Q: What does r²SCAN on HSE06 geometries give for the Se–Au complex (Se(Si)–Au(Si)) in diamond cubic Si (Fd3̄m, no. 227) (charge 0, spin 1/2, about Cs symmetry, nucleus: Au with 3 Si at 2.35 to 2.37 Å and 1 Se at 2.76 Å, part of the defect and with the most spin) (remark: sensitive to the k-mesh)?
A: The spin-up minus spin-down electron count in the atom's Voronoi cell is 0.190 electrons.

Task: estimate the DFT (PBEsol) result for a kink in the B step (close-packed, with a triangular microfacet) on the (111) surface of Ni (Fm-3m) (unreconstructed, from the vicinal (13 15 7) surface with kinks 8.6 Å apart and terraces 7.1 Å wide).
Answer: kink relaxation energy (unrelaxed minus relaxed) 16 meV and broken-bond count per kink (kinked minus straight step, neighbour cut-off 2.94 Å) 1